zirconium osmium palladium arsenide (Zr₂OsPdAs₂) [P2₁/m], (001) face / PET-MAD / MLIP molecular adsorption energy of N₂ (MLIP-relaxed structures): -0.77 eV
intermetallic Y₃PdAg₂In₃ [P6̄2m], (112̄1) face / PET-MAD / MLIP molecular adsorption energy of N₂ (MLIP-relaxed structures): -1.01 eV
LaRhIn [P-62m], (11-21) surface / PET-MAD / MLIP molecular adsorption energy of N₂ (MLIP-relaxed structures): -0.54 eV
CsCl-type TiOs, (110) face / PET-MAD / MLIP molecular adsorption energy of N₂ (MLIP-relaxed structures): -1.52 eV
intermetallic NdMgNi₂ [Pmma], (001) face / PET-MAD / MLIP molecular adsorption energy of N₂ (MLIP-relaxed structures): -1.26 eV
lanthanum rhodium silicide (LaRhSi) [P2₁3], (210) face / PET-MAD / MLIP molecular adsorption energy of N₂ (MLIP-relaxed structures): -1.17 eV